First-principles data

Within transition-state theory on ωB97M-V//r2SCAN+rVV10, the reaction O-H* + HfCp(OMe)3 → O-Hf(C5H5)(OMe)2* + MeOH (HfCp(OMe)3 = (cyclopentadienyl)trimethoxohafnium) at a full inhibitor layer of (dimethylamino)trimethylsilane (bound by SiMe3(NMe2) + H* → SiC3H9* + C2H7N; 2.8 per nm²) on amorphous SiO2 with 4.1 OH per nm² (1.45 nm² cell, gas at 10 Pa) (remark: not checked against measurements; one patch of a glass that a learned potential made; the slab has a lower form; with estimated vibrations) is found to have a log10 of the net rate per site in s⁻¹, ignoring competing reactions (150 °C) of -12.6, a log10 of the net rate per site in s⁻¹, ignoring competing reactions (250 °C) of -11.6 and a log10 of the net rate per site in s⁻¹, ignoring competing reactions (350 °C) of -10.9.